First-principles data

| crystal | symmetry | case | functional | result |
|---|---|---|---|---|
| B2 TiRu | Pm-3m | substitutional W impurity at the Ti site (W_Ti), 6.25% W | r²SCAN | lattice constant a 3.071 Å; mean distance from the doped site to its 8 nearest neighbours 2.652 Å; change in volume per atom 0.113 % |
| ditantalum boride | I4/mcm | - | r²SCAN | density of states within about 0.4 eV of the Fermi level 0.413 states/eV per atom |